4H-silicon carbide, Ni dopant on a C site (NiC), 4H polytype, quasi-cubic (k) C site, neutral by r2SCAN + T-matrix (remark: not checked against measurements) => resonance frequency for phonon scattering 4.0 THz